DFT results

Compound, Case, Method, ⁶⁷Zn quadrupolar coupling constant CQ [MHz], Voronoi spin population of the atom [electrons]
zincite (ZnO), "As_O defect, charge 0, spin 1/2, about Cs symmetry, nucleus: Zn with 3 O at 1.96 to 1.98 Å and 1 As at 2.35 Å, 2.35 Å from the atom with the most spin", DD-PBE0 on HSE06 geometries, 16.6, 0.047